* CaFeOTe [P2_1/m, #11]: DFT (r2SCAN) CBM effective mass 1.36 m_e
* Sn2Mg2S3Se [Pmm2]: r²SCAN+SOC CBM effective mass 0.48 m_e
* CsLaTe2O8 [P-3m1, #164]: DFT (PBEsol) CBM effective mass 0.74 m_e
* ZnCdGeSe4 [I-4]: EV93 CBM effective mass 0.24 m_e
* YTeH [P-6m2, #187]: PBEsol+SOC (remark: doubtful) CBM effective mass 0.32 m_e
* SrPbAlNbO6 [F-43m, #216]: DFT (PBEsol) (remark: doubtful) CBM effective mass 1.00 m_e
* Li2CdSiSeSTe2 [Cm, #8]: r²SCAN+D3(BJ) (remark: doubtful) CBM effective mass 0.28 m_e
* Hg3Al3S3IBr2 [P31m, #157]: DFT (LDA) CBM effective mass 0.25 m_e
* LaPtAsO6 [P312, #149]: OFR2 (remark: doubtful) CBM effective mass 1.57 m_e
* K2PdS2 [Cmc2_1, #36]: r²SCAN+D3(BJ)-ATM CBM effective mass 0.80 m_e
* Mg4SiGeO8 [F-43m, #216]: DFT (PBEsol) CBM effective mass 0.36 m_e
* Ca5S4Se [I4/mmm, #139]: DFT (r2SCAN) (remark: doubtful) CBM effective mass 0.42 m_e